Simulation summary

formula; space group; functional; remark; elastic stiffness coefficient c44 [GPa]; isotropic Poisson ratio (VRH); empirically estimated Vickers hardness [GPa]; longitudinal wave velocity of the polycrystalline aggregate [km s⁻¹]; aggregate shear-wave velocity V_S [km s⁻¹]; Debye temperature derived from elastic moduli [K]
Al₂NP; P3m1, No. 156; DFT (LDA); doubtful; 54.55; 0.279; 9.322; 8.451; 4.682; 635.6